crystal & system & functional & highest harmonic wavenumber [cm-1] \\
\hline
[Cr(HPO₄)(H₂O)₅]⁺ dissolved in water & octahedral, quartet, ligand bound by 1 phosphoryl O, protonated at phosphoryl O; ligand, in any protonation state: phosphate & B3LYP-D4/C-PCM with no outer waters & 3795 \\
singly charged C₆H₄N₃ anion in the aqueous phase & singlet; ligand, in any protonation state: benzotriazole & B3LYP-D4/C-PCM with no outer waters & 3192 \\